DFT results

Task: estimate the r2SCAN+D3(BJ) result for a 2D sheet of ordered ReS0.5Se1.5 [P-1] (1 layer thick).
Answer: formation energy -0.46 eV per atom

Q: What does SCAN+rVV10 give for Ti2Si [I4/mcm] (remark: doubtful: it includes the strain energy of another functional's geometry)?
A: The formation energy is -0.72 eV per atom.

Task: estimate the DFT-PBEsol result for Ir4CoAl5 [P4/mmm].
Answer: formation energy -0.87 eV per atom

Task: estimate the rVV10 result for a sheet of SrS2O6 [R3] (1 layer).
Answer: formation energy -1.77 eV per atom

Task: estimate the DFT (r2SCAN) result for Fe3Ni4Ga [I4/mmm] (remark: doubtful: it includes the strain energy of another functional's geometry).
Answer: formation energy -0.14 eV per atom

Task: estimate the hybrid DFT (HSE06) result for SrAu3Zn2 [P6/mmm].
Answer: formation energy -0.46 eV per atom

Q: What does hybrid DFT (HSE06) give for Pd3Si [I-4]?
A: The formation energy is -0.74 eV per atom.
As measured, Pd3Si (Pnma) has a formation enthalpy of -253 kJ/mol (298 K).

Task: estimate the DFT (LDA) result for In3AlGa3P2As5 [Cm] (remark: doubtful: it includes the strain energy of another functional's geometry).
Answer: formation energy -0.29 eV per atom

Task: estimate the vdW-DF2 result for IrCoGe2 [P4/mmm] (remark: doubtful: it includes the strain energy of another functional's geometry).
Answer: formation energy 0.40 eV per atom

Q: What does BEEF-vdW give for Ti5Co6Cu [Immm] (remark: doubtful: it includes the strain energy of another functional's geometry)?
A: The formation energy is -0.32 eV per atom.

Task: estimate the DFT (LDA) result for Ag2HgSnS2Se2 [C2] (remark: doubtful: it includes the strain energy of another functional's geometry).
Answer: formation energy -0.21 eV per atom

Task: estimate the DFT (r2SCAN) result for Ba4TeI4 [C2/m].
Answer: formation energy -1.96 eV per atom

Task: estimate the DFT-PBEsol result for Ba4MnCuSi6 [Fmm2] (remark: not the ground state).
Answer: formation energy -0.37 eV per atom

Task: estimate the DFT-PBEsol result for Ag2HfS2Te [C2/m].
Answer: formation energy -0.66 eV per atom

Q: What does r2SCAN+D3(BJ) give for Bi2Sb4SeTe8 [C2/m]?
A: The formation energy is -0.20 eV per atom.

Q: What does hybrid DFT (HSE06) give for Ti2Pd2Ag [P4/mbm] (remark: doubtful: it includes the strain energy of another functional's geometry)?
A: The formation energy is -0.44 eV per atom.

Task: estimate the hybrid DFT (HSE06) result for BaAuGa2 [Cmcm] (remark: doubtful: it includes the strain energy of another functional's geometry).
Answer: formation energy -0.55 eV per atom

Task: estimate the DFT (LDA) result for Ti2TaSn [P4/mmm] (remark: doubtful: it includes the strain energy of another functional's geometry).
Answer: formation energy -0.29 eV per atom

Task: estimate the MACE-MPA-0 (machine-learned potential) result for Mg2RhSi [P63/mmc].
Answer: formation energy -0.54 eV per atom

Task: estimate the DFT (r2SCAN) result for In2GeTe6 [C2/c].
Answer: formation energy -0.19 eV per atom

Task: estimate the HSE06+D3(BJ) result for Ta2ZnCl6 [C2/m] (remark: doubtful: it includes the strain energy of another functional's geometry).
Answer: formation energy -1.10 eV per atom

Q: What does PET-OMat-S (machine-learned potential) give for VPd5Au2 [I4/mmm]?
A: The formation energy is -0.20 eV per atom.

Q: What does DFT (r2SCAN) give for GeRhTe3 [R-3] (remark: doubtful: it includes the strain energy of another functional's geometry)?
A: The formation energy is -0.30 eV per atom.

Task: estimate the PET-MAD-S 1.6 (machine-learned potential) result for Cu2CdSiS4 [I-42m].
Answer: formation energy -0.66 eV per atom

Task: estimate the rVV10 result for Hf2TiSe4Te2 [Cm].
Answer: formation energy -1.04 eV per atom

Task: estimate the DFT-PBEsol result for TaWGe2Si2 [P4/mmm].
Answer: formation energy -0.31 eV per atom

Q: What does r2SCAN+SOC give for PtIn5 [I4/mcm] (remark: doubtful: it includes the strain energy of another functional's geometry)?
A: The formation energy is -0.26 eV per atom.

Q: What does DFT-PBEsol give for NaTl2AlF6 [Fm-3m]?
A: The formation energy is -2.72 eV per atom.

Task: estimate the DFT-PBEsol result for ordered Mg0.2Zn0.8Zr [P4/mmm].
Answer: formation energy -0.21 eV per atom

Q: What does DFT-PBEsol give for Cu4ZrS4 [I-42m]?
A: The formation energy is -0.63 eV per atom.

Q: What does hybrid DFT (HSE06) give for Fe4PdPt4 [I4/mmm] (remark: doubtful: it includes the strain energy of another functional's geometry)?
A: The formation energy is -0.41 eV per atom.

Task: estimate the DFT-PBEsol result for K2HOCl [P21/m].
Answer: formation energy -1.62 eV per atom